First-principles data

TiGa7 in Fm-3m, +1% biaxial strain in the (001) plane, other dimensions held by r2SCAN -> average nearest-neighbour interatomic distance 2.876 Å, shortest bond length from Ga to its first coordination sphere 2.876 Å, longest Ga bond length in the first coordination shell 2.890 Å
Sr4CrFeO6 in C2/m, +1.6% uniaxial strain along [001], other dimensions held by r2SCAN -> average nearest-neighbour interatomic distance 2.170 Å, shortest bond length from Sr to its first coordination sphere 2.512 Å, longest Sr bond length in the first coordination shell 2.680 Å
ZrMnGe in P-62m, spins 120° order by PBEsol -> average nearest-neighbour interatomic distance 2.588 Å
Zr3S3Se2Te in Cm, -4.5% biaxial strain in the (001) plane, other dimensions held by r²SCAN+D3(BJ) -> average nearest-neighbour interatomic distance 2.583 Å, shortest bond length from Se to its first coordination sphere 2.629 Å, longest Se bond length in the first coordination shell 2.681 Å
Ca2CdPSb in Cmc21, +1% uniaxial strain along [100], other dimensions held by r2SCAN -> average nearest-neighbour interatomic distance 2.800 Å, shortest bond length from Ca to its first coordination sphere 2.860 Å, longest Ca bond length in the first coordination shell 3.632 Å
FeRu7 in Fm-3m, on the lattice of TiRu7 by r2SCAN -> average nearest-neighbour interatomic distance 2.692 Å, avg. NN distance at the Fe site (12 neighbors) 2.692 Å
PdAu2 in C2/m, -3.6% uniaxial strain along [010], other dimensions held by r2SCAN -> average nearest-neighbour interatomic distance 2.789 Å, shortest bond length from Pd to its first coordination sphere 2.781 Å, longest Pd bond length in the first coordination shell 2.901 Å
InAl2As3 in Imm2, +2% uniaxial strain along [001], other dimensions held by PBEsol -> average nearest-neighbour interatomic distance 2.498 Å, shortest bond length from As to its first coordination sphere 2.469 Å, longest As bond length in the first coordination shell 2.654 Å
NaGaTe2 in P-4m2, +1% biaxial strain in the (001) plane, other dimensions held by HSE06 -> average nearest-neighbour interatomic distance 2.766 Å, shortest bond length from Te to its first coordination sphere 2.662 Å, longest Te bond length in the first coordination shell 2.662 Å
La2Sc3LuO9 in P3m1, on the lattice of La2Y3LuO9 by HSE06 -> average nearest-neighbour interatomic distance 2.250 Å, first-shell ⟨d⟩ at the Sc site 2.315 Å
Hf2SnSe6 in C2/m, +5.4% shear strain between [010] and [100] by r²SCAN+rVV10 -> average nearest-neighbour interatomic distance 2.645 Å, shortest bond length from Hf to its first coordination sphere 2.635 Å, longest Hf bond length in the first coordination shell 2.735 Å
Mg2PdO3 in Immm, +6.75% shear strain between [100] and [010] by r2SCAN -> average nearest-neighbour interatomic distance 2.089 Å, shortest bond length from O to its first coordination sphere 2.058 Å, longest O bond length in the first coordination shell 2.281 Å